{"formula": "Ti3Zn2Ga(100) surface", "sg": "Cmmm", "case": "4.0 Å film", "xc": "HSE", "remark": "doubtful: it includes the strain energy of another functional's geometry", "surface energy [J/m2]": 1.84}
{"formula": "IrRhNi2(100) surface", "sg": "I-4m2", "case": "3.6 Å film", "xc": "HISS+SOC", "remark": "doubtful: it includes the strain energy of another functional's geometry", "surface energy [J/m2]": 2.48}
{"formula": "CsRb2LaF6(010) surface", "sg": "C2/m", "case": "14.0 Å film", "xc": "vdW-DF3-opt1", "remark": "doubtful: it includes the strain energy of another functional's geometry", "surface energy [J/m2]": 0.23}
{"formula": "Ti3MoIr2(100) surface", "sg": "Cmmm", "case": "6.5 Å film", "xc": "SG4", "remark": "doubtful: it includes the strain energy of another functional's geometry", "surface energy [J/m2]": 2.78}
{"formula": "YCoSn(100) surface", "sg": "Pnma", "case": "7.2 Å film", "xc": "r²SCAN", "surface energy [J/m2]": 1.43}
{"formula": "AuAlS2(11-20) surface", "sg": "R-3m", "case": "12.3 Å film", "xc": "optB88-vdW", "remark": "doubtful: it includes the strain energy of another functional's geometry", "surface energy [J/m2]": 0.70}
{"formula": "K2PtSb2(100) surface", "sg": "Cmcm", "case": "13.8 Å film", "xc": "SCAN+rVV10", "remark": "doubtful: it includes the strain energy of another functional's geometry", "surface energy [J/m2]": 0.24}
{"formula": "IrBiP(001) surface", "sg": "P21/c", "case": "11.7 Å film", "xc": "PET-MAD-S 1.6 (machine-learned potential)", "surface energy [J/m2]": 1.15}
{"formula": "Ag2CdSiS4(100) surface", "sg": "I-42m", "case": "5.5 Å film", "xc": "GGA-PBEsol", "surface energy [J/m2]": 0.59}
{"formula": "BaPdAg2In4(10-10) surface", "sg": "R-3m", "case": "5.4 Å film", "xc": "r²SCAN", "surface energy [J/m2]": 0.67}
{"formula": "Y2PdAs2(11-20) surface", "sg": "P63mc", "case": "4.2 Å film", "xc": "r²SCAN", "remark": "doubtful: it includes the strain energy of another functional's geometry", "surface energy [J/m2]": 1.16}
{"formula": "YCuSTe", "sg": "P21/c", "case": "(010) surface, 7.4 Å film", "xc": "GGA-PBEsol", "surface energy [J/m2]": 0.86}
{"formula": "Y5P4S", "sg": "I4/m", "case": "(100) surface, 8.8 Å film", "xc": "HISS", "remark": "doubtful: it includes the strain energy of another functional's geometry", "surface energy [J/m2]": 1.13}
{"formula": "BaPt4In6(001) surface", "sg": "I-42m", "case": "14.9 Å film", "xc": "mBEEF", "remark": "doubtful: it includes the strain energy of another functional's geometry", "surface energy [J/m2]": 1.00}
{"formula": "MgHfPtPd(110) surface", "sg": "F-43m", "case": "9.1 Å film", "xc": "r²SCAN+SOC", "remark": "doubtful: it includes the strain energy of another functional's geometry", "surface energy [J/m2]": 1.50}
{"formula": "Ti2Ag(101) surface", "sg": "I4/mmm", "case": "8.4 Å film", "xc": "HISS", "remark": "doubtful: it includes the strain energy of another functional's geometry", "surface energy [J/m2]": 2.15}
{"formula": "ordered HfZr0.5Ti0.5N(010) surface", "sg": "Amm2", "case": "11.2 Å film", "xc": "r²SCAN+SOC", "remark": "doubtful: it includes the strain energy of another functional's geometry", "surface energy [J/m2]": 2.44}
{"formula": "Ga2BN3(100) surface", "sg": "Imm2", "case": "7.4 Å film", "xc": "HSE12s", "remark": "doubtful: it includes the strain energy of another functional's geometry", "surface energy [J/m2]": 1.53}
{"formula": "Y2CrMoCSi2", "sg": "Cm", "case": "(010) surface, 3.7 Å film", "xc": "HSE", "remark": "doubtful: it includes the strain energy of another functional's geometry", "surface energy [J/m2]": 1.99}
{"formula": "Ti3Nb2(001) surface", "sg": "I4/mmm", "case": "7.3 Å film", "xc": "GGA-PBEsol", "surface energy [J/m2]": 1.83}
{"formula": "chromium tetraboride (CrB4)", "sg": "Pnnm", "case": "(001) slab, 4.2 Å film", "xc": "r²SCAN", "surface energy [J/m2]": 3.24}
{"formula": "Pb3Zn2S2Te3", "sg": "Cm", "case": "(010) surface, 4.1 Å film", "xc": "GGA-PBEsol", "surface energy [J/m2]": 0.22}
{"formula": "Ba2CaTaO6(010) surface", "sg": "C2/m", "case": "8.9 Å film", "xc": "HISS", "remark": "doubtful: it includes the strain energy of another functional's geometry", "surface energy [J/m2]": 1.05}
{"formula": "Y2Pt4InAl", "sg": "P-3m1", "case": "(10-10) surface, 7.7 Å film", "xc": "GGA-PBEsol", "surface energy [J/m2]": 1.82}
{"formula": "AlBN2(11-20) surface", "sg": "R3m", "case": "4.3 Å film", "xc": "LAK", "remark": "doubtful: it includes the strain energy of another functional's geometry", "surface energy [J/m2]": 1.72}
{"formula": "dicobalt germanide (Co2Ge)", "sg": "P4/nmm", "case": "(001) slab, 5.8 Å film", "xc": "GGA-PBEsol", "surface energy [J/m2]": 1.32}
{"formula": "Ba4Sr3Ca2", "sg": "C2/m", "case": "(100) surface, 9.0 Å film", "xc": "r²SCAN+SOC", "surface energy [J/m2]": 0.42}
{"formula": "KCNSe(010) surface", "sg": "P21/c", "case": "11.2 Å film", "xc": "LDA", "remark": "doubtful: it includes the strain energy of another functional's geometry", "surface energy [J/m2]": 0.16}
{"formula": "PtAu4(101) surface", "sg": "I4/m", "case": "10.3 Å film", "xc": "EAM (force field)", "surface energy [J/m2]": 0.74}
{"formula": "cesium hexafluoroaurate (CsAuF6)", "sg": "R-3", "case": "(11-20) slab, 8.0 Å film", "xc": "HSE", "surface energy [J/m2]": 0.07}
{"formula": "Y5IrZn4", "sg": "P4/mmm", "case": "(110) surface, 4.9 Å film", "xc": "HSE", "remark": "doubtful: it includes the strain energy of another functional's geometry", "surface energy [J/m2]": 1.16}
{"formula": "Sn3SeTe2", "sg": "P-3m1", "case": "(11-20) surface, 4.4 Å film", "xc": "revTPSS", "remark": "doubtful: it includes the strain energy of another functional's geometry", "surface energy [J/m2]": 0.20}